compound	system	functional	remark	result
ZrO2(-111) (monoclinic, clean surface)	ordered monolayer of the phosphonic acid C11H25O4P (R-PO(OH)2 → RPO3H* + H*, R = 11-hydroxyundecyl, H* on a surface anion), surface density 2.25 molecules per nm², 1 in each cell	r2SCAN+rVV10 on rev-vdW-DF2 geometries	this kind of calculation missed its lab check; such changes were mostly too negative; protons moved, so the layer isn't quite the equation's product	coating-induced vacuum level shift without band bending -0.33 eV
unpassivated (110) face of rutile-structured TiO2	ordered monolayer of the phosphonic acid C12H24F3O3P (R-PO(OH)2 → RPO3H* + H*, R = 12,12,12-trifluorododecyl, H* on a surface anion), surface density 2.61 molecules per nm², 1 in each cell	rev-vdW-DF2	this kind of calculation missed its lab check; sensitive to the slab's thickness; such changes were mostly too negative	coating-induced vacuum level shift without band bending -0.89 eV
bare Rh(111)	ordered monolayer of the phosphonic acid C18H39O3P (R-PO(OH)2 → RPO3* + H2, R = octadecyl), 4.02 molecules per nm², 1 per cell	optB88-vdW on rev-vdW-DF2 geometries	this kind of calculation missed its lab check; such changes were mostly too negative; noisy by about 0.05 eV	work function shift ΔΦ on coating -1.05 eV
unpassivated (110) face of rutile-structured SnO2	ordered monolayer of the amine C10H6F17N (R-NH2 → RNH2*, R = 1H,1H,2H,2H-perfluorodecyl), surface density 3.11 molecules per nm², 2 in each cell	r2SCAN+rVV10 on rev-vdW-DF2 geometries	this kind of calculation missed its lab check; sensitive to the slab's thickness; such changes were mostly too negative	coating-induced vacuum level shift without band bending -1.43 eV